DFT results

compound; symmetry; functional; volume [Å³ per atom]
Ti2Ru3BiAs; Cm; PET-OMAD-S+D3(BJ) (machine-learned potential); 15.7
trigonal V2LiNaS4; P-3m1; MACE-MPA-0 (machine-learned potential); 16.0
tetragonal Al2PAs; I-42d; MS-PBEl; 22.0
tetragonal Sc2PN; P4/mmm; PET-OMat-S (machine-learned potential); 15.4
monoclinic RbKCs2Te2Se4; Cm; optPBE-vdW; 37.7
tetragonal PtTiO4; I41md; r2SCAN+D3(BJ); 10.6
monoclinic Bi3TeSe3; P21/m; DFT-PBEsol; 32.1
monoclinic Sn3GeC4; Cm; PET-OMat-S (machine-learned potential); 21.7